Calculated properties

Q: What does rev-vdW-DF2 give for the reaction Mo(CH2CHCH2)Cp(CO)2* + H* → MoCp(CO)2* + CH3CHCH2* on Mo(111) (remark: the saddle is only one stage's, and another may be higher; the barrier may be far too high, as the path may not begin at the reactant's lowest pose; DFT didn't follow the whole path)?
A: The Mo-C distance in the transition state (breaking bond) is 3.17 Å, the C-H distance in the transition state (forming bond) is 1.13 Å, the magnitude of the transition state's imaginary frequency (rigid slab) is 230 cm-1, the net Bader charge on the adsorbate in the transition state is -2.46 e and the zero-point correction to the forward barrier is 0.15 eV.